DFT results

r2SCAN+rVV10 gives the scandium oxide ScO₂ (C2/m, no. 12) an E_f of -3.23 eV atom⁻¹.